First-principles data

β-BeO, +2.4% (001) biaxial strain, out-of-plane dimension fixed by LMBJ -> calculated smallest valence-to-conduction band gap at the same k-point 9.078 eV [observed: unstrained BeO (wurtzite, P63mc): band gap = 10.59 eV]